Simulation summary

| crystal | symmetry | system | method | remark | result |
|---|---|---|---|---|---|
| SnCu$_6$O$_8$ | Fm-3m, #225 | - | r2SCAN | - | formation energy from the elements -0.94 eV/atom |
| chalcopyrite AgAlSe2 | I-42d | electrons | PBEsol on HSE06 bands | - | drift mobility along the a axis at 300 K 570 cm² V⁻¹ s⁻¹; drift mobility along the c axis at 300 K 640 cm² V⁻¹ s⁻¹ |
| AlEr$_3$C | Pm-3m, #221 | - | r²SCAN + SOC | The undoped crystal's own electrons and holes change the coefficient by 10 μV/K or more up to 10²⁰ per cm³ at 300 K, up to 10²¹ at 600 K and up to 10²¹ at 900 K, and the second set's often at heavier doping and lower temperature too. Those values, of which some even have their sign reversed, hang on the overlap, and on giving electrons and holes the same relaxation time. r2SCAN can close a real gap. In the DFT code and without spin-orbit coupling, HSE06 gives these bands no gap | undoped Seebeck coefficient at 300 K in the density-of-states scattering model 3 μV/K; undoped Seebeck coefficient at 600 K in the density-of-states scattering model -16 μV/K; undoped Seebeck coefficient at 900 K in the density-of-states scattering model -34 μV/K |
| Al$_2$AuAgTe$_4$ | I-42m, #121 | - | r²SCAN+rVV10 and r²SCAN | signs depend on the cell's orientation | e14 coefficient -0.10 C/m²; e36 coefficient -0.08 C/m² |
| Zn$_3$Nd | Pnma, #62 | - | r2SCAN | - | SC gap with 4f magnetism ignored 0.38 meV; superconducting gap spread without 4f moments 17 %; London penetration depth λ$_L$ without 4f magnetic moments 77 nm; ξ (no 4f moments) 130 nm; phonon-enhanced Sommerfeld coefficient 8.7 mJ/(K² mol of formula units); N(E$_F$) for both spins 0.55 per eV per atom |
| calcium magnesium silicide | Pnma, #62 | electrons in the conduction band | r²SCAN + SOC | The undoped crystal's own electrons and holes change the coefficient by 10 μV/K or more up to 10¹⁸ per cm³ at 300 K, up to 10²⁰ at 600 K and up to 10²⁰ at 900 K, and the second set's often at heavier doping and lower temperature too. Those values hang on the gap, and on giving electrons and holes the same relaxation time. r2SCAN usually makes a gap too narrow. HSE06 gives these bands a gap of 0.29 eV | Seebeck coefficient α for a doping density of 1e+18/cm³ at 600 K -36 μV/K; Seebeck coefficient α for a doping density of 1e+19/cm³ at 600 K -134 μV/K; Seebeck coefficient α for a doping density of 1e+20/cm³ at 600 K -234 μV/K; Seebeck coefficient α for a doping density of 1e+21/cm³ at 600 K -95 μV/K |
| Ag$_2$SrSiSe$_2$S$_2$ | C2, #5 | electrons in the conduction band | HSE06 + SOC | - | Seebeck coefficient α for a doping density of 1e+18/cm³ at 900 K -469 μV/K; Seebeck coefficient α for a doping density of 1e+19/cm³ at 900 K -276 μV/K; Seebeck coefficient α for a doping density of 1e+20/cm³ at 900 K -120 μV/K |
| Tl2P2S6 | Immm | - | r2SCAN | - | average frequency weighted by the Tl partial VDOS 33 cm-1; average frequency weighted by the P partial VDOS 397 cm-1; average frequency weighted by the S partial VDOS 225 cm-1 |